Relaxed structures from a DFT study of Cl2 adsorbed on bare Pd(111)

They can include metastable forms and reference structures, such as a clean host or a free molecule. Learned potentials proposed many of the starting structures, and made any amorphous part.

A slab (Cl2Pd64), relaxed in r2SCAN+rVV10 with the first 32 atoms held:
66
Lattice="11.0037 0 0 -5.5019 9.5295 0 0 0 24" pbc="T T F"
Pd 0 1.589 5
Pd 2.751 1.589 5
Pd 5.503 1.589 5
Pd 8.254 1.589 5
Pd -1.375 3.971 5
Pd 1.375 3.971 5
Pd 4.127 3.971 5
Pd 6.878 3.971 5
Pd -2.751 6.354 5
Pd 0 6.354 5
Pd 2.751 6.354 5
Pd 5.503 6.354 5
Pd -4.127 8.736 5
Pd -1.375 8.736 5
Pd 1.375 8.736 5
Pd 4.127 8.736 5
Pd 1.375 0.794 7.246
Pd 4.127 0.794 7.246
Pd 6.878 0.794 7.246
Pd 9.629 0.794 7.246
Pd 0 3.177 7.246
Pd 2.751 3.177 7.246
Pd 5.503 3.177 7.246
Pd 8.254 3.177 7.246
Pd -1.375 5.559 7.246
Pd 1.375 5.559 7.246
Pd 4.127 5.559 7.246
Pd 6.878 5.559 7.246
Pd -2.751 7.942 7.246
Pd 0 7.942 7.246
Pd 2.751 7.942 7.246
Pd 5.503 7.942 7.246
Pd -1.371 2.398 9.497
Pd 1.394 2.366 9.503
Pd 4.128 2.378 9.479
Pd 6.865 2.368 9.499
Pd -2.746 4.76 9.474
Pd 0.004 4.76 9.475
Pd 2.753 4.763 9.473
Pd 5.504 4.764 9.469
Pd -4.106 7.129 9.501
Pd 1.363 7.132 9.5
Pd 4.129 7.145 9.468
Pd -1.373 7.159 9.503
Pd -2.752 9.525 9.479
Pd 0.005 9.524 9.478
Pd 2.756 9.527 9.467
Pd 5.501 9.526 9.471
Pd -0.012 1.555 11.742
Pd 5.575 1.622 11.747
Pd 8.279 1.553 11.732
Pd -1.371 3.885 11.749
Pd 1.386 3.974 11.727
Pd 4.13 3.989 11.724
Pd 6.873 3.975 11.719
Pd 2.784 6.349 11.738
Pd -2.823 6.361 11.748
Pd 5.474 6.352 11.736
Pd -4.165 8.731 11.727
Pd -1.366 8.68 11.729
Pd 1.427 8.733 11.726
Pd 4.133 8.718 11.739
Pd 2.692 1.62 11.752
Pd 0.08 6.364 11.753
Cl 4.14 0.797 13.519
Cl -1.377 5.54 13.522

A slab (Cl2Pd64), relaxed in r2SCAN+rVV10 with the first 32 atoms held:
66
Lattice="11.0037 0 0 -5.5019 9.5295 0 0 0 24" pbc="T T F"
Pd 0 1.589 5
Pd 2.751 1.589 5
Pd 5.503 1.589 5
Pd 8.254 1.589 5
Pd -1.375 3.971 5
Pd 1.375 3.971 5
Pd 4.127 3.971 5
Pd 6.878 3.971 5
Pd -2.751 6.354 5
Pd 0 6.354 5
Pd 2.751 6.354 5
Pd 5.503 6.354 5
Pd -4.127 8.736 5
Pd -1.375 8.736 5
Pd 1.375 8.736 5
Pd 4.127 8.736 5
Pd 1.375 0.794 7.246
Pd 4.127 0.794 7.246
Pd 6.878 0.794 7.246
Pd 9.629 0.794 7.246
Pd 0 3.177 7.246
Pd 2.751 3.177 7.246
Pd 5.503 3.177 7.246
Pd 8.254 3.177 7.246
Pd -1.375 5.559 7.246
Pd 1.375 5.559 7.246
Pd 4.127 5.559 7.246
Pd 6.878 5.559 7.246
Pd -2.751 7.942 7.246
Pd 0 7.942 7.246
Pd 2.751 7.942 7.246
Pd 5.503 7.942 7.246
Pd -1.368 2.38 9.465
Pd 1.381 2.379 9.467
Pd 4.13 2.381 9.469
Pd 6.879 2.381 9.471
Pd -2.75 4.768 9.484
Pd 0.011 4.768 9.486
Pd 2.757 4.779 9.502
Pd 5.503 4.761 9.472
Pd -4.117 7.138 9.488
Pd -1.374 7.147 9.482
Pd 1.375 7.137 9.493
Pd 4.129 7.144 9.478
Pd -2.736 9.528 9.485
Pd 0.015 9.518 9.513
Pd 2.755 9.526 9.473
Pd 5.494 9.516 9.493
Pd 0.029 1.598 11.729
Pd 2.757 1.599 11.736
Pd 5.498 1.618 11.734
Pd 8.264 1.609 11.718
Pd -1.373 3.926 11.719
Pd 1.383 3.925 11.733
Pd 4.144 3.94 11.736
Pd 6.875 3.953 11.729
Pd 5.513 6.329 11.725
Pd -4.113 8.749 11.724
Pd 1.344 8.789 11.731
Pd 4.203 8.77 11.745
Pd -2.784 6.316 11.772
Pd 0.006 6.298 11.756
Pd 2.766 6.266 11.752
Pd -1.395 8.775 11.778
Cl 2.776 7.932 13.512
Cl -1.37 7.145 13.6

A slab (Cl2Pd64), relaxed in r2SCAN+rVV10 with the first 32 atoms held:
66
Lattice="11.0037 0 0 -5.5019 9.5295 0 0 0 24" pbc="T T F"
Pd 0 1.589 5
Pd 2.751 1.589 5
Pd 5.503 1.589 5
Pd 8.254 1.589 5
Pd -1.375 3.971 5
Pd 1.375 3.971 5
Pd 4.127 3.971 5
Pd 6.878 3.971 5
Pd -2.751 6.354 5
Pd 0 6.354 5
Pd 2.751 6.354 5
Pd 5.503 6.354 5
Pd -4.127 8.736 5
Pd -1.375 8.736 5
Pd 1.375 8.736 5
Pd 4.127 8.736 5
Pd 1.375 0.794 7.246
Pd 4.127 0.794 7.246
Pd 6.878 0.794 7.246
Pd 9.629 0.794 7.246
Pd 0 3.177 7.246
Pd 2.751 3.177 7.246
Pd 5.503 3.177 7.246
Pd 8.254 3.177 7.246
Pd -1.375 5.559 7.246
Pd 1.375 5.559 7.246
Pd 4.127 5.559 7.246
Pd 6.878 5.559 7.246
Pd -2.751 7.942 7.246
Pd 0 7.942 7.246
Pd 2.751 7.942 7.246
Pd 5.503 7.942 7.246
Pd 2.757 -0.001 9.478
Pd 8.258 0 9.467
Pd -1.375 2.387 9.483
Pd 1.383 2.39 9.488
Pd 4.136 2.38 9.47
Pd 6.881 2.379 9.468
Pd -2.741 4.772 9.514
Pd 0.004 4.761 9.483
Pd 2.75 4.755 9.488
Pd 5.507 4.761 9.47
Pd -4.119 7.143 9.474
Pd -1.362 7.144 9.491
Pd 1.376 7.147 9.485
Pd 4.13 7.147 9.466
Pd -5.478 9.519 9.495
Pd -0.01 9.52 9.503
Pd -0.01 1.572 11.723
Pd 2.773 1.601 11.722
Pd 5.53 1.606 11.734
Pd 8.253 1.569 11.732
Pd 6.865 3.937 11.732
Pd 4.151 3.965 11.731
Pd -2.768 6.286 11.735
Pd 5.493 6.332 11.721
Pd 2.795 6.363 11.722
Pd 1.421 8.748 11.731
Pd 4.114 8.733 11.732
Pd -4.182 8.767 11.744
Pd -1.389 3.918 11.777
Pd 1.427 3.952 11.777
Pd 0.047 6.378 11.758
Pd -1.301 8.784 11.751
Cl -2.742 7.957 13.516
Cl 0.009 4.741 13.603

A slab (Cl2Pd64), relaxed in rev-vdW-DF2 with the first 32 atoms held:
66
Lattice="11.0752 0 0 -5.5376 9.5914 0 0 0 24.156" pbc="T T F"
Pd 0 1.599 5.033
Pd 2.769 1.599 5.033
Pd 5.539 1.599 5.033
Pd 8.308 1.599 5.033
Pd -1.384 3.997 5.033
Pd 1.384 3.997 5.033
Pd 4.154 3.997 5.033
Pd 6.923 3.997 5.033
Pd -2.769 6.395 5.033
Pd 0 6.395 5.033
Pd 2.769 6.395 5.033
Pd 5.539 6.395 5.033
Pd -4.154 8.793 5.033
Pd -1.384 8.793 5.033
Pd 1.384 8.793 5.033
Pd 4.154 8.793 5.033
Pd 1.384 0.799 7.293
Pd 4.154 0.799 7.293
Pd 6.923 0.799 7.293
Pd 9.692 0.799 7.293
Pd 0 3.198 7.293
Pd 2.769 3.198 7.293
Pd 5.539 3.198 7.293
Pd 8.308 3.198 7.293
Pd -1.384 5.595 7.293
Pd 1.384 5.595 7.293
Pd 4.154 5.595 7.293
Pd 6.923 5.595 7.293
Pd -2.769 7.994 7.293
Pd 0 7.994 7.293
Pd 2.769 7.994 7.293
Pd 5.539 7.994 7.293
Pd 2.767 -0.001 9.54
Pd 5.542 0 9.538
Pd 8.31 0 9.529
Pd 11.074 0.001 9.53
Pd 4.155 2.398 9.54
Pd -2.766 4.794 9.537
Pd 0 4.795 9.537
Pd 2.769 4.798 9.532
Pd 5.538 4.798 9.53
Pd 4.153 7.194 9.529
Pd -1.383 2.416 9.557
Pd 1.401 2.387 9.561
Pd 6.909 2.386 9.558
Pd -4.136 7.18 9.558
Pd -1.382 7.21 9.563
Pd 1.37 7.182 9.559
Pd -0.011 1.574 11.811
Pd 2.713 1.633 11.823
Pd 5.599 1.635 11.823
Pd 8.326 1.573 11.805
Pd -1.383 3.923 11.826
Pd 1.395 4.004 11.797
Pd 4.155 4.023 11.794
Pd 6.915 4.001 11.79
Pd -2.838 6.407 11.82
Pd 0.073 6.412 11.828
Pd 2.797 6.398 11.808
Pd 5.511 6.399 11.806
Pd -1.382 8.75 11.805
Pd -4.194 8.792 11.797
Pd 1.43 8.795 11.795
Pd 4.156 8.784 11.809
Cl 4.165 0.806 13.61
Cl -1.384 5.586 13.608

A slab (Cl2Pd64), relaxed in vdW-DF2 with the first 32 atoms held:
66
Lattice="11.5682 0 0 -5.7841 10.0183 0 0 0 25.2312" pbc="T T F"
Pd 0 1.671 5.256
Pd 2.892 1.671 5.256
Pd 5.785 1.671 5.256
Pd 8.677 1.671 5.256
Pd -1.446 4.175 5.256
Pd 1.445 4.175 5.256
Pd 4.339 4.175 5.256
Pd 7.231 4.175 5.256
Pd -2.892 6.68 5.256
Pd 0 6.68 5.256
Pd 2.892 6.68 5.256
Pd 5.785 6.68 5.256
Pd -4.339 9.184 5.256
Pd -1.446 9.184 5.256
Pd 1.445 9.184 5.256
Pd 4.339 9.184 5.256
Pd 1.445 0.835 7.618
Pd 4.339 0.835 7.618
Pd 7.231 0.835 7.618
Pd 10.123 0.835 7.618
Pd 0 3.34 7.618
Pd 2.892 3.34 7.618
Pd 5.785 3.34 7.618
Pd 8.677 3.34 7.618
Pd -1.446 5.844 7.618
Pd 1.445 5.844 7.618
Pd 4.339 5.844 7.618
Pd 7.231 5.844 7.618
Pd -2.892 8.349 7.618
Pd 0 8.349 7.618
Pd 2.892 8.349 7.618
Pd 5.785 8.349 7.618
Pd -0.001 0.001 9.948
Pd 8.68 0.001 9.946
Pd 2.891 5.011 9.949
Pd 5.786 5.011 9.948
Pd 4.339 7.515 9.946
Pd 2.893 -0.001 9.96
Pd 5.786 0.001 9.958
Pd -1.443 2.525 9.984
Pd 1.465 2.491 9.988
Pd 4.341 2.502 9.959
Pd 7.218 2.492 9.985
Pd -2.886 5.008 9.957
Pd -0.002 5.009 9.958
Pd -4.316 7.498 9.985
Pd -1.443 7.527 9.99
Pd 1.429 7.501 9.985
Pd -0.016 1.635 12.338
Pd 8.704 1.635 12.329
Pd 2.811 1.72 12.345
Pd 5.873 1.718 12.344
Pd -1.442 4.071 12.349
Pd 1.459 4.189 12.315
Pd 4.34 4.207 12.307
Pd 7.222 4.184 12.304
Pd -2.992 6.703 12.344
Pd 2.931 6.684 12.331
Pd 5.748 6.684 12.331
Pd -1.442 9.121 12.315
Pd -4.392 9.186 12.316
Pd 1.507 9.187 12.312
Pd 4.343 9.171 12.329
Pd 0.105 6.705 12.353
Cl 4.341 0.852 14.187
Cl -1.462 5.841 14.188

A slab (Cl2Pd64), relaxed in RPBE with the first 32 atoms held:
66
Lattice="11.2557 0 0 -5.6278 9.7477 0 0 0 24.5496" pbc="T T F"
Pd 0 1.625 5.114
Pd 2.814 1.625 5.114
Pd 5.629 1.625 5.114
Pd 8.443 1.625 5.114
Pd -1.406 4.062 5.114
Pd 1.407 4.062 5.114
Pd 4.221 4.062 5.114
Pd 7.036 4.062 5.114
Pd -2.814 6.5 5.114
Pd 0 6.5 5.114
Pd 2.814 6.5 5.114
Pd 5.629 6.5 5.114
Pd -4.221 8.936 5.114
Pd -1.407 8.936 5.114
Pd 1.407 8.936 5.114
Pd 4.221 8.936 5.114
Pd 1.407 0.812 7.412
Pd 4.221 0.812 7.412
Pd 7.035 0.812 7.412
Pd 9.85 0.812 7.412
Pd 0 3.25 7.412
Pd 2.814 3.25 7.412
Pd 5.629 3.25 7.412
Pd 8.443 3.25 7.412
Pd -1.407 5.686 7.412
Pd 1.406 5.686 7.412
Pd 4.221 5.686 7.412
Pd 7.035 5.686 7.412
Pd -2.814 8.124 7.412
Pd 0 8.124 7.412
Pd 2.814 8.124 7.412
Pd 5.629 8.124 7.412
Pd 2.811 0.001 9.692
Pd 5.63 0.002 9.69
Pd 8.443 0.002 9.679
Pd 11.252 0.002 9.68
Pd 1.426 2.425 9.715
Pd 4.221 2.438 9.692
Pd 7.017 2.425 9.712
Pd -1.407 2.46 9.711
Pd -2.812 4.874 9.689
Pd -0.002 4.875 9.689
Pd 2.812 4.878 9.681
Pd 5.627 4.878 9.679
Pd -4.201 7.297 9.713
Pd -1.407 7.331 9.72
Pd 1.387 7.299 9.713
Pd 4.22 7.313 9.679
Pd -0.015 1.603 11.993
Pd 8.459 1.602 11.986
Pd 2.755 1.662 12.017
Pd 5.685 1.664 12.017
Pd -1.408 3.991 12.02
Pd 1.418 4.071 11.978
Pd 4.219 4.097 11.975
Pd 7.021 4.068 11.97
Pd -2.884 6.513 12.013
Pd 0.067 6.517 12.021
Pd 2.839 6.507 11.99
Pd 5.598 6.507 11.989
Pd -4.269 8.936 11.979
Pd -1.407 8.904 11.998
Pd 1.453 8.938 11.977
Pd 4.22 8.931 11.992
Cl 4.229 0.833 13.838
Cl -1.413 5.674 13.836
